YMoN3 [Ama2, No. 40] | DFT (r2SCAN) | upper limit of the phonon spectrum 984 1/cm | highest zone-center longitudinal optical phonon frequency 984 1/cm | ⟨ωph⟩ 385 1/cm | Debye temp. (from avg. phonon frequency) 739 K | maximum phonon gap 76 1/cm | ZPE 71.7 meV atom⁻¹
Ca2Pt3O8 [C2/m, No. 12] | DFT (r2SCAN) | upper limit of the phonon spectrum 667 1/cm | highest zone-center longitudinal optical phonon frequency 665 1/cm | ⟨ωph⟩ 375 1/cm | Debye temp. (from avg. phonon frequency) 720 K | maximum phonon gap 48 1/cm | ZPE 69.8 meV atom⁻¹